DFT results

| formula | space group | case | functional | remark | valence band maximum below the vacuum level [eV] |
|---|---|---|---|---|---|
| ordered In0.5Ga0.5Se | R3m | two-dimensional (2D) nanosheet, 3 layers | PBE+D3 | doubtful | 5.11 |
| Rb2LiFeF6 | P-3m1 | (11-20) surface, 12.1 Å film | PBEsol | - | 5.74 |
| tetradymite-type Sb2SeTe2 | - | two-dimensional (2D) nanosheet, 2 layers | HSE06 | - | 4.92 |
| SnGeSi | P3m1 | (11-20) facet, 8.3 Å film, hydrogen-capped | r²SCAN+rVV10 | - | 4.64 |
| β-TaNO | P21/c | (0 0 1) facet, 5.1 Å film | LDA | - | 7.17 |
| antimony tritelluride | R-3m | two-dimensional (2D) nanosheet, 3 layers | HSE06 | - | 4.75 |
| Ga2AlAsSb2 | - | (010)-oriented film, about 9 Å thick ({100} on the underlying tetragonal axes), with P for the outermost As | PBE | - | 4.68 |
| rutile hafnium dioxide | - | (0 0 1) facet, 8.1 Å film | HSE06@PBE | - | 6.48 |